DFT results

With spin-polarised G0W0@HSE06 (with r2SCAN+U's spin-orbit coupling added), we obtain for Cs2MnF4 (cesium tetrafluoromanganate(II)) in I4/mmm, #139 (start: HSE06) an Eg (HSE06+G0W0+SOC) of 7.39 eV, a splitting between majority- and minority-spin CBMs (HSE06-based G0W0, SOC included) of 0.00 eV and an E(lowest empty d) − E_CBM (G₀W₀/HSE06 + SOC) of 1.86 eV.